{"compound": "perovskite (BaZrO₃)_8 cell with In occupying 1 and Ta occupying 1 of the Zr positions", "system": "lowest-energy configuration found, zero stress, SG P-1, pseudocubic a ≤ b ≤ c, single-domain, 0 K, strain held fixed", "method": "LDA", "remark": "the same calculation in r2SCAN+rVV10 missed its lab check; its symmetry isn't settled", "lowest eigenvalue of ε(0)": 44.9, "intermediate principal static dielectric constant": 48.9, "highest principal value of the static permittivity tensor": 51.8}
{"compound": "Ru(10-10) with 1.1 Cl per nm² on its terrace", "system": "etch step *RuCl3 + *Cl → RuCl4(g) (the Ru is an adatom, and takes Cl from the terrace), 0.92 nm² cell", "method": "RPBE//r2SCAN+rVV10", "remark": "not checked against measurements; its electronic state is in doubt; r2SCAN+rVV10's magnetism here may be an artefact", "reaction energy to the adsorbed products, before desorption [eV]": 0.56}
{"compound": "an O vacancy near the interface of amorphous ZrO2 on amorphous Al2O3", "system": "3.2 Å into the amorphous ZrO2 from interface 1, at a site bonded to 3 Zr", "method": "TASK", "remark": "one site in one model; a metastable level in HSE06; the glass itself may hold the carrier; the same calculation in HSE06 missed its lab check", "trap energy E_T − E_V for the +1/0 transition, with respect to the a-ZrO₂ valence band [eV]": 4.01}
{"compound": "product complex of the gas-phase ligand exchange Ru(acac)2(CO)2 + Al(CH3)3 → Ru(acac)(CH3)(CO)2 + Al(acac)(CH3)2", "system": "singlet; acac: acetylacetonate", "method": "ωB97X-D3(BJ)", "entropy change from the isolated reactants at 298 K and 1 bar [J/(mol K)]": -206.7, "Hirshfeld fragment charge (first reactant) [e]": 0.13}
{"compound": "adsorbed Ni monomer on compressively strained Al(111) (3%, biaxial)", "method": "r2SCAN+rVV10 in VASP", "remark": "not checked against measurements", "activation energy for adatom hopping along the easiest direction [eV]": 0.034}
{"compound": "gaseous RhO(hfac)(CO)", "system": "hfac: hexafluoroacetylacetonate", "method": "r2SCAN-D4//ωB97X-D3(BJ)", "remark": "the singlet is spin-contaminated, so the true gap may be twice this", "singlet–triplet gap (E_S − E_T) [kJ/mol]": 32.3}
{"compound": "the reaction NH3* → NH2* + H* on Mo(321) precovered with 2.4 (Cp) per nm²", "system": "1.67 nm² cell", "method": "harmonic transition-state theory on r2SCAN+rVV10//rev-vdW-DF2", "remark": "the same calculation in rev-vdW-DF2 missed its lab check on clean surfaces' barriers; the layer has a lower arrangement that the search missed; any barrier to entering the layer is left out", "decadic logarithm of the reactive sticking coefficient at 300 °C in the absence of blocking by the layer": -1.7}
{"compound": "bilayer of GaSe-type GaInS2 (S-Ga-In-S from the bottom) on GaSe in AbbA AbbA stacking", "system": "bottom-up stacking notation, uppercase anions, strained into a commensurate 1×1 cell", "method": "optB86b-vdW", "remark": "not checked against measurements", "out-of-plane potential difference (top minus bottom, in vacuum) [mV]": -310.6}
{"compound": "Pca2₁ HfO₂ with 6.25% Y on cation sites, compensated by vacancies on 1.56% of O sites", "system": "(111) thin film, in-plane biaxial strain -1%, one Hf₃₀Y₂O₆₃ quasirandom supercell, homogeneous ferroelectric switching along the polar/spacer layer-exchange path", "method": "GGA-PBEsol", "remark": "not checked against measurements", "polarization reversal barrier [meV per formula unit]": 61.7, "total energy change on polarization reversal with the dopant configuration frozen [meV per formula unit]": 17.9, "P_sp (half the switching charge along c) [μC cm⁻²]": 51.9}
{"compound": "5-layer stack of BN in Ab Bc Ca Ac Ba stacking", "system": "anion positions in capital letters, lowest atomic plane first", "method": "optB86b-vdW", "remark": "not checked against measurements; this method probably binds layers somewhat too strongly", "interlayer adhesion energy per interface [meV Å⁻²]": 25.46}
{"compound": "MoSi₂ (molybdenum disilicide)", "space_group": "I4/mmm, tetragonal", "system": "S at a vacancy trap on the Mo sublattice, S coordinated by 5 Si", "method": "r²SCAN", "remark": "rough, from a coarse k-mesh", "relaxation volume [Å^3]": 7.3}
{"compound": "short-circuited Re(0001)/HfO₂(001)/Re(0001) capacitor with a polar Pca2_1 film", "system": "8 cation layers thick, hcp Re strained to match the film, abrupt interfaces, single domain, polarization relative to cubic fluorite", "method": "LDA on r2SCAN+rVV10 geometries", "remark": "not checked against measurements; the electrode is strained by up to 5.3%", "through-thickness electric field in the film (positive along P, negative against it) [MV/cm]": 7.0}
{"compound": "hydroxylated α-cristobalite SiO₂(101) (single silanols, 4.9 OH/nm²)", "system": "band of the antisymmetric deformation of CH3 bonded to C (mixed with the scissor of CH2 bonded to C and N; 4 modes per cell) at the reacting site after the step O-SiMe3* + SiH2(NEt2)2 → O-SiH2(NEt2)* + SiMe3(NEt2) (earlier: SiMe3(NMe2) binds at O-H and loses NMe2 as HNMe2), 1.6 nm² surface cell", "method": "r2SCAN+rVV10", "remark": "such values missed their lab check in r2SCAN+rVV10; the product may have lower forms", "lowest harmonic frequency in the band [cm-1]": 1476, "harmonic wave number of the uppermost mode in the band [cm-1]": 1494, "band position in the harmonic approximation with the electric vector perpendicular to the surface [cm-1]": 1483, "harmonic frequency ω as probed by a surface-parallel IR field [cm-1]": 1490}
{"compound": "hydroxylated monoclinic HfO2(-111), with 2.3 terminal OH, 2.3 bridging OH and 2.3 H2O per nm²", "system": "reaction O-H* + MgCp2 → O-Mg(C5H5)* + CpH (first ligand exchange), 1.31 nm² cell", "method": "rev-vdW-DF2//r2SCAN+rVV10", "remark": "r2SCAN+rVV10 missed its lab check on barriers; a higher saddle may lie on the way", "transition-state energy relative to the separated reactants [eV]": -0.74, "E_a,rev (from adsorbed products) [eV]": 0.76}
{"compound": "Al₃Ru₂", "space_group": "I4/mmm, tetragonal", "system": "zirconium diffusing by the vacancy mechanism, occupying the Al lattice site, associated with a missing Al atom", "method": "r²SCAN", "remark": "not checked against measurements; a lower, disordered structure isn't counted; an upper bound; activation energies built on it missed their lab check", "activation energy for migration within the (001) plane [eV]": 1.52, "upper bound on the barrier to 3D long-range migration, E_m [eV]": 3.92, "highest saddle-point energy for solute jumps, relative to the most stable solute–vacancy pair [eV]": 0.77}
{"compound": "amorphous oxide with a metal composition of In:Ga:Zn = 1:1:4", "system": "O atom (bonded to 1 Ga and 2 Zn at 1.85 to 1.91 Å), no defects, quench #6", "method": "r²SCAN", "remark": "such values missed their lab check; a learned potential made the glass", "¹⁷O quadrupole coupling constant (C_Q) [MHz]": 4.77, "η (EFG)": 0.62}